Calculated properties

| Crystal | Symmetry | Functional | Result |
|---|---|---|---|
| Mn1 Nb1 Ta4 | P4/mmm, tetragonal | r²SCAN | interband ε$_{2}$ at 0.5 eV 81; interband ε$_{2}$ at 0.75 eV 55; interband ε$_{2}$ at 1 eV 27; interband ε$_{2}$ at 1.25 eV 25; interband ε$_{2}$ at 1.5 eV 26; interband ε$_{2}$ at 2 eV 24 |
| Pd1 Sr1 Zn6 | P4/mmm, tetragonal | r²SCAN | interband ε$_{2}$ at 3 eV 5.7; interband ε$_{2}$ at 5 eV 3.5 |
| Cu1 Sn1 Ti1 | I4/mmm, tetragonal | r²SCAN | interband ε$_{2}$ at 0.5 eV 33; interband ε$_{2}$ at 0.75 eV 23; interband ε$_{2}$ at 1 eV 24; interband ε$_{2}$ at 1.25 eV 28; interband ε$_{2}$ at 1.5 eV 28; interband ε$_{2}$ at 2 eV 18 |
| LaPd6Zn | P4/mmm | r²SCAN | interband ε$_{2}$ at 3 eV 17; interband ε$_{2}$ at 5 eV 6.6 |